(1 0 0) CoPt2Ni surface [I4/mmm, tetragonal], 5.7 Å thick film | EAM (force field) | surface energy 2.51 J/m^2
(0 0 1) HfPtPd2 surface [Cmcm, orthorhombic], 4.6 Å thick film | r2SCAN+SOC (remark: doubtful: it includes the strain energy of another functional's geometry) | surface energy 1.76 J/m^2
(1 0 0) CuZn2Al surface [Pmmn, orthorhombic], 8.6 Å thick film | MACE-MPA-0 (machine-learned potential) | surface energy 0.61 J/m^2
(0 0 1) rock salt CdO surface, 21.2 Å thick film | GGA-PBEsol | surface energy 0.68 J/m^2; vs experimental value: CdO (Fm-3m): mean surface energy 0.5 J/m² (rough surface enthalpy from heat of dissolution of powder, heat of solution calorimetry)
(10-10) Zr3PtPd2Al3 surface [P-62m, hexagonal], 17.9 Å thick film | GGA-PBEsol | surface energy 2.08 J/m^2
(0 0 1) Sn4S5 surface [I4/m, tetragonal], 11.1 Å thick film | GGA-PBEsol | surface energy 0.25 J/m^2
(1 0 0) ordered CdSn0.5Si0.5P2 surface [I-4, tetragonal], 5.8 Å thick film | HISS (remark: doubtful: it includes the strain energy of another functional's geometry) | surface energy 0.85 J/m^2
(10-11) Ca4Zn2Al surface [R-3m, rhombohedral], 8.7 Å thick film | r2SCAN meta-GGA | surface energy 0.55 J/m^2
(1 1 0) Ta2AuAl surface [P4mm, tetragonal], 4.0 Å thick film | GGA-PBEsol | surface energy 2.01 J/m^2
CaIr2GaSi [P4/nmm], (100) surface, 4.1 Å film | r2SCAN+SOC | surface energy 1.58 J/m^2
BaMgZn2Ga2 [P-3m1], (11-20) surface, 6.6 Å film | SevenNet-0 (machine-learned potential) | surface energy 0.54 J/m^2
(1 1 0) TiSe surface [Pnma, orthorhombic], 9.0 Å thick film | DFT-LDA (remark: doubtful: it includes the strain energy of another functional's geometry) | surface energy 1.65 J/m^2
(10-10) Co2Pd surface [P-62m, hexagonal], 15.5 Å thick film | GGA-PBEsol | surface energy 2.30 J/m^2
Ir2InGa [P4/mmm], (110) surface, 6.3 Å film | r2SCAN+SOC | surface energy 1.64 J/m^2
(1 0 0) Ba2Cu3O5 surface [Cmmm, orthorhombic], 7.9 Å thick film | HSE06 hybrid DFT (remark: doubtful: it includes the strain energy of another functional's geometry) | surface energy 0.55 J/m^2
(11-20) YZr3C2S2 surface [P3m1, trigonal], 5.2 Å thick film | r2SCAN meta-GGA | surface energy 2.10 J/m^2
Ru3Pt2Ni [P3m1], (11-20) surface, 6.8 Å film | HISS (remark: doubtful: it includes the strain energy of another functional's geometry) | surface energy 2.75 J/m^2
(1 0 0) Ag3Al surface [C2/m, monoclinic], 4.0 Å thick film | r2SCAN+SOC (remark: doubtful: it includes the strain energy of another functional's geometry) | surface energy 1.03 J/m^2
(1 0 1) NbRu3Ge2 surface [P4/mmm, tetragonal], 8.6 Å thick film | GGA-PBEsol | surface energy 2.27 J/m^2
(0 0 1) RuAs3 surface [P-1, triclinic], 19.3 Å thick film | r2SCAN meta-GGA | surface energy 1.27 J/m^2
(11-20) Co2Pt2Ni3 surface [R-3m, rhombohedral], 5.2 Å thick film | PET-OMat-S (machine-learned potential) | surface energy 2.23 J/m^2
(1 0 0) MgRh2Ni surface [I-4m2, tetragonal], 5.6 Å thick film | r2SCAN+rVV10 | surface energy 2.26 J/m^2
BaZnO2 [Pnma], (100) surface, 11.9 Å film | r2SCAN+SOC (remark: doubtful: it includes the strain energy of another functional's geometry) | surface energy 1.04 J/m^2
vacancy-ordered double perovskite Cs2SnBr6 [Fm-3m], (111) surface, 6.2 Å film | r2SCAN+D3(BJ) (remark: doubtful: it includes the strain energy of another functional's geometry) | surface energy 0.14 J/m^2
(0001) Rh2In3 surface [P-3m1, trigonal], 21.9 Å thick film | PET-OMAD-S (machine-learned potential) | surface energy 1.10 J/m^2
(1 1 0) Au2AgZn surface [P4/mmm, tetragonal], 8.3 Å thick film | HSE12s (remark: doubtful: it includes the strain energy of another functional's geometry) | surface energy 0.90 J/m^2
(11-20) Sc4IrCu2In surface [R-3m, rhombohedral], 9.3 Å thick film | r2SCAN meta-GGA | surface energy 1.31 J/m^2
(1 1 0) CdSnO2 surface [P21/m, monoclinic], 8.3 Å thick film | GGA-PBEsol | surface energy 0.41 J/m^2
(1 1 0) Sr4PbS5 surface [I4/m, tetragonal], 20.0 Å thick film | BLYP (remark: doubtful: it includes the strain energy of another functional's geometry) | surface energy 0.57 J/m^2
(11-20) KIrF6 surface [R-3m, rhombohedral], 3.8 Å thick film | DFT-LDA (remark: doubtful: it includes the strain energy of another functional's geometry) | surface energy 0.19 J/m^2
(1 0 0) Sc2Ga3AlN6 surface [C2/m, monoclinic], 4.5 Å thick film | mBEEF (remark: doubtful: it includes the strain energy of another functional's geometry) | surface energy 2.33 J/m^2
(0 0 1) pyrite NaO2 surface, 10.9 Å thick film | GGA-PBEsol (remark: doubtful: the cells may be in different spin or electronic states, so their differences needn't come from the stated change) | surface energy -0.06 J/m^2